Calculated properties

AlGaAs2(001) covered by MoSi2 by r²SCAN with HSE06 band edges (remark: this method failed a lab check: a barrier's change between two contacts on one III–V crystal; this method failed a lab check: a barrier's change between two nitrides or other such compounds on Si or Ge) => electron injection barrier 0.984 eV, hole injection barrier 0.755 eV
I41/amd Mo2N(001) on P42/mnm MgF2(100) by r²SCAN+rVV10 with HSE06 band edges (remark: this method failed a lab check: a barrier's change between two metals on one substrate) => electron injection barrier 2.19 eV, hole injection barrier 7.44 eV
interface between CuZn(110) and TiO2(001) (anatase structure) by r²SCAN+rVV10 with HSE06 band edges => electron injection barrier 0.136 eV
interface between CoAl(110) and Al2O3(01−12) (corundum structure) by r²SCAN+rVV10 with HSE06 band edges => electron injection barrier 3.92 eV
a-La0.6Sc0.4O1.5/4H-SiC gate stack by r²SCAN with hybrid band edges (remark: a learned potential made the glass; this method failed a lab check: barrier for electrons) => conduction band discontinuity (La0.6Sc0.4O1.5 minus 4H-SiC) 0.206 eV
CoSi2(110)/Ba2SnO4(001) stack by r²SCAN+rVV10 with HSE06 band edges (remark: this method failed a lab check: a barrier's change between two metals on one substrate) => electron injection barrier 2.29 eV, hole injection barrier 2.13 eV
TiC(100)/Si(100) stack by r²SCAN+rVV10 with HSE06 band edges (remark: this method failed a lab check: a barrier's change between two metals on one substrate) => electron injection barrier 0.426 eV, hole injection barrier 0.690 eV
Pd(111)/HgCdO2(11-1) stack, coincidence cell 2 by r²SCAN+rVV10 with HSE06 band edges (remark: this method failed a lab check: a barrier's change between two metals on one substrate) => electron injection barrier 0.281 eV, hole injection barrier 1.57 eV
Mn2Au(001)/Ag3PS4(110) stack by r²SCAN+rVV10 with HSE06 band edges (remark: this method failed a lab check: a barrier's change between two metals on one substrate) => electron injection barrier 0.857 eV, hole injection barrier 1.44 eV
PtSe2 monolayer/ZrSiTe interface by r²SCAN+rVV10 with HSE06 band edges (remark: this method failed a lab check: a barrier's change between two contacts, against spectra) => electron injection barrier 0.941 eV, hole injection barrier 0.800 eV
Au(111)/CdP2(110) stack by r²SCAN+rVV10 with HSE06 band edges (remark: this method failed a lab check: a barrier's change between two metals on one substrate) => electron injection barrier 1.20 eV, hole injection barrier 0.913 eV; vs measured: Au on CdP2: Schottky barrier for electrons 1.17 eV (single crystal, 2e+16 carriers per cm³, n-type, metal deposited in vacuum, cleaved surface)
HfS2 monolayer/Ti(11-20) interface by r²SCAN+rVV10 with HSE06 band edges (remark: the sheet didn't stay whole; this method failed a lab check: a barrier's change between two contacts, against spectra) => electron injection barrier 0.645 eV, hole injection barrier 1.41 eV
LaMg2(100)/Ba3In2O6(001) stack by r²SCAN+rVV10 with HSE06 band edges (remark: this method failed a lab check: a barrier's change between two metals on one substrate) => electron injection barrier -0.392 eV, hole injection barrier 2.51 eV
Pt2B(0001)/Si2CN4(100) stack by r²SCAN+rVV10 with HSE06 band edges (remark: this method failed a lab check: a barrier's change between two metals on one substrate) => electron injection barrier 3.62 eV, hole injection barrier 2.15 eV
Fe3Al2Si4(010)/InGaSb2(112) [zincblende (110)] stack by r²SCAN+rVV10 with HSE06 band edges (remark: this method failed a lab check: a barrier's change between two metals on one substrate) => electron injection barrier -0.187 eV, hole injection barrier 0.300 eV
WN(10-12)/Sc2Te3(001) stack, coincidence cell 2 by r²SCAN+rVV10 with HSE06 band edges (remark: this method failed a lab check: a barrier's change between two metals on one substrate) => electron injection barrier 0.206 eV, hole injection barrier 0.122 eV
interface between Ag(001) and ZnO(10−10) (wurtzite structure) by r²SCAN+rVV10 with HSE06 band edges => electron injection barrier 0.283 eV; vs measured: Ag on ZnO: Schottky barrier for electrons 0.69 eV ((0001) face, solvent cleaned, air exposed, C-V)
Ni3Si(100)/Ca2Sn(100) stack by r²SCAN+rVV10 with HSE06 band edges (remark: this method failed a lab check: a barrier's change between two metals on one substrate) => electron injection barrier 0.0854 eV, hole injection barrier 0.294 eV
Pt(111)/InN(0001)A stack by r²SCAN+rVV10 with HSE06 band edges (remark: this method failed a lab check: a barrier's change between two metals on one substrate) => electron injection barrier -0.197 eV, hole injection barrier 0.881 eV
V(100)/ZrSe3(001) stack by r²SCAN+rVV10 with HSE06 band edges (remark: this method failed a lab check: a barrier's change between two metals on one substrate) => electron injection barrier 0.0695 eV, hole injection barrier 0.877 eV
TmMg(100)/BaCu2S2(100) stack by r²SCAN+rVV10 with HSE06 band edges (remark: this method failed a lab check: a barrier's change between two metals on one substrate; 4f levels left out) => electron injection barrier 0.612 eV, hole injection barrier 1.42 eV
Ge(111) covered by Ti by r²SCAN with HSE06 band edges => electron injection barrier 0.537 eV, hole injection barrier 0.115 eV; vs measured: Ti on Ge: Schottky barrier for electrons 0.56 eV (n-type)
HfSiS(001)/Ca4Bi2O(001) stack by r²SCAN+rVV10 with HSE06 band edges (remark: this method failed a lab check: a barrier's change between two metals on one substrate) => electron injection barrier 1.51 eV, hole injection barrier -0.585 eV
Au on Ge(111) by r²SCAN with HSE06 band edges => electron injection barrier 0.638 eV, hole injection barrier 0.0146 eV; vs measured: Au on Ge: Schottky barrier for electrons 0.61 eV (298 K, n-type, ideality factor 1.97, I-V), Schottky barrier for holes 0.07 eV (interface Fermi level relative to valence band maximum)
TiN(001) on ZnO(11−20) (wurtzite structure) by r²SCAN+rVV10 with HSE06 band edges => electron injection barrier -0.485 eV
Ga2AsSb(001) covered by Ru by r²SCAN with HSE06 band edges (remark: this method failed a lab check: a barrier's change between two contacts on one III–V crystal; this method failed a lab check: a barrier's change between two nitrides or other such compounds on Si or Ge) => electron injection barrier 0.135 eV, hole injection barrier 0.276 eV
interface between Rh(001) and SrO-terminated SrTiO3(001) (cubic perovskite structure) by r²SCAN+rVV10 with HSE06 band edges => electron injection barrier 0.948 eV
ZrTe5(021)/BAsO4(100) stack by r²SCAN+rVV10 with HSE06 band edges (remark: this method failed a lab check: a barrier's change between two metals on one substrate) => electron injection barrier 1.52 eV, hole injection barrier 5.23 eV
Im-3m Mo(110) on I41/amd ZrSiO4(100), fit 4 by r²SCAN+rVV10 with HSE06 band edges (remark: this method failed a lab check: a barrier's change between two metals on one substrate) => electron injection barrier 1.82 eV, hole injection barrier 4.67 eV
CdSe(000-1) covered by TaN by r²SCAN with HSE06 band edges (remark: this method failed a lab check: a barrier's change between two contacts on one III–V crystal; this method failed a lab check: a barrier's change between two nitrides or other such compounds on Si or Ge) => electron injection barrier -0.111 eV, hole injection barrier 1.53 eV
interface between Os(0001) and InTaO4(010) (wolframite structure) by r²SCAN+rVV10 with HSE06 band edges => electron injection barrier 1.73 eV
Al(111)/RbNdS2(0001) stack by r²SCAN+rVV10 with HSE06 band edges (remark: this method failed a lab check: a barrier's change between two metals on one substrate; 4f levels left out) => electron injection barrier 2.78 eV, hole injection barrier 0.300 eV